BeCu2GeS4 (C2) by GGA-PBEsol (remark: doubtful: it relaxed to a cell whose proportions differ from the given one's by over 8%) => hole mass (harmonic mean over directions) 0.433 m_e, median energy of the optical transitions 4.512 eV
LaB2C (R-3m), B_{C}⁰ center, 48-atom simulation cell by GGA-PBEsol => density of states within about 0.4 eV of the Fermi level 0.305 states/eV per atom
HfZr2TiN4 (P3m1), (11-20) surface, 4.6 Å film by GGA-PBEsol => work function 3.7 eV
KBiSTe (R3m), (11-20) facet, 6.4 Å thin film by LDA (remark: doubtful: it includes the strain energy of another functional's geometry) => surface energy 0.6 J/m2
BeHgZnTe3 (Imm2), (010) facet, 6.4 Å thin film by MS1 => calculated band gap 1.2 eV
CaScSe2 (P4/mmm), (110) facet, 5.6 Å thin film by optPBE-vdW => density of states within about 0.2 eV of the Fermi level 0.551 states/eV per atom
CdSn2I6 (C2/m), I_{i}⁰ center, 27-site supercell, all Δμ = 0 relative to the elemental phases by PET-OMAD-S (machine-learned potential) (remark: doubtful: it includes the strain energy of another functional's geometry) => formation energy 0.6 eV
Fe5IrCo8 (Amm2) by GGA-PBEsol => net magnetic moment 1.7 μB/atom
Mg2HgZn2Se5 (R3m), (11-20) facet, 8.3 Å thin film by GGA-PBEsol => surface energy 0.4 J/m2
In3Ga2Sb5 (Cm), Si_{Ga} center, substituted fraction x = 1/6 by r²SCAN => calculated gap between filled and empty levels 0.000 eV
In3Ga5Se4S4 (P1), O_{i}⁰ center, 32-atom simulation cell by HSE06+D3(BJ) => calculated widest gap near the Fermi level 1.840 eV, calculated gap between filled and empty levels 1.840 eV
La5As4Bi (R-3m), (11-20) facet, 6.5 Å thin film by HSE (remark: doubtful: it includes the strain energy of another functional's geometry) => surface energy 1.2 J/m2
LiLuS2 (R-3m), P substituting for S, 1 in 14 by GGA-PBEsol => substitution energy 3.2 eV
YSc5AlN7 (Cm), O_{N} center (site 2 of 7), substituted fraction x = 1/14 by HSE (remark: doubtful: it includes the strain energy of another functional's geometry) => substitution energy -2.8 eV
Cs2NaCrF6 (Fm-3m) by r²SCAN => largest spin moment on one atom 2.562 μB
In3GaPSb3 (Cm), (010) surface, 6.6 Å film by SevenNet-l3i5 (machine-learned potential) => surface energy 0.4 J/m2